formula, space group, functional, remark, result
sodium lanthanum titanate, "Amm2, orthorhombic", r2SCAN meta-GGA, -, calculated VBM–CBM gap 2.65 eV
rock-salt zirconium nitride, "Fm-3m, cubic", GGA-PBE, without LO-TO splitting, ω_max(Γ) 477 cm^-1